MnIrCoAl (space group P4/nmm) by PBEsol -> lowest optical phonon at the zone centre (negative if imaginary) 100.8 cm⁻¹
La4SbP2S (space group P2/m) by PET-OMAD-S (machine-learned potential) -> lowest optical phonon at the zone centre (negative if imaginary) 60.29 cm⁻¹
AgAuZnSiTe₄ (space group I4̄) by r2SCAN -> lowest optical phonon at the zone centre (negative if imaginary) 22.37 cm⁻¹
NiV₂MoO₆ (space group R3) by MACE-MPA-0 (machine-learned potential) (remark: not the ground state; doubtful: it relaxed to a cell whose proportions differ from the given one's by over 8%) -> lowest optical phonon at the zone centre (negative if imaginary) 88.36 cm⁻¹
TaPdAg (space group I4mm) by MACE-MPA-0 (machine-learned potential) -> lowest optical phonon at the zone centre (negative if imaginary) 129.3 cm⁻¹
CS₂ (space group P4₂/mnm), at 2 GPa by rev-vdW-DF2 (remark: doubtful: the result may have an error that comes from the set-up or the analysis) -> lowest optical phonon at the zone centre (negative if imaginary) 11.22 cm⁻¹
MgCo₂B₂ (space group I4/mmm) by HSE06 -> lowest optical phonon at the zone centre (negative if imaginary) 244.8 cm⁻¹
TaTiSi (space group P4/nmm) by HSE06 -> lowest optical phonon at the zone centre (negative if imaginary) 137.8 cm⁻¹
CaBSbO₅ (space group P3₁21) by SevenNet-l3i5 (machine-learned potential) -> lowest optical phonon at the zone centre (negative if imaginary) -111.6 cm⁻¹
Ag₇Cu (space group Fmmm) by EAM (force field) -> lowest optical phonon at the zone centre (negative if imaginary) 68.51 cm⁻¹
BaSrHg₂Sb₂ (space group P3̄m1) by PET-MAD-S 1.6 (machine-learned potential) -> lowest optical phonon at the zone centre (negative if imaginary) 28.05 cm⁻¹
Pd₄AuCuSn₂ (space group Pmmm), (001)-plane biaxial strain: -3% by r2SCAN -> lowest optical phonon at the zone centre (negative if imaginary) 47.79 cm⁻¹
TaIr₈ (space group I4/mmm) by MACE-MPA-0 (machine-learned potential) -> lowest optical phonon at the zone centre (negative if imaginary) 97.18 cm⁻¹
H₄CrNBr₃ (space group P6₃) by PET-OMat-S (machine-learned potential) -> lowest optical phonon at the zone centre (negative if imaginary) -48.53 cm⁻¹
Ta3W3Mo2 (space group Cmm2) by MACE-MPA-0 (machine-learned potential) -> lowest optical phonon at the zone centre (negative if imaginary) 42.13 cm⁻¹
Sr2ZnO3 (space group P-3m1) by rigid-ion Morse (force field) -> lowest optical phonon at the zone centre (negative if imaginary) -63.06 cm⁻¹
Pt₂Cu₃Ag₂ (space group R3m) by EAM (force field) -> lowest optical phonon at the zone centre (negative if imaginary) 33.72 cm⁻¹
TiBiO₃ (space group R3̄c) by MACE-MPA-0 (machine-learned potential) -> lowest optical phonon at the zone centre (negative if imaginary) -144.6 cm⁻¹
TaNb₂Cu₂Al₇ (space group Cm) by SevenNet-0 (machine-learned potential) -> lowest optical phonon at the zone centre (negative if imaginary) 75.81 cm⁻¹
TiFe₃ (space group Pm3̄m) by MACE-MPA-0 (machine-learned potential) -> lowest optical phonon at the zone centre (negative if imaginary) 162.2 cm⁻¹
Rb₂Ag₂HfSe₄ (space group C222) by MACE-MPA-0 (machine-learned potential) -> lowest optical phonon at the zone centre (negative if imaginary) 25.90 cm⁻¹
BeAl₂SiN₄ (space group I4̄2m) by PET-OMat-S (machine-learned potential) -> lowest optical phonon at the zone centre (negative if imaginary) 368.1 cm⁻¹
Zn₃Sn₃Se₅Te (space group C2/m) by PET-OMAD-S (machine-learned potential) -> lowest optical phonon at the zone centre (negative if imaginary) -59.58 cm⁻¹
TaZr₄W₅ (space group P4/mmm) by PET-MAD-S 1.6 (machine-learned potential) -> lowest optical phonon at the zone centre (negative if imaginary) 31.04 cm⁻¹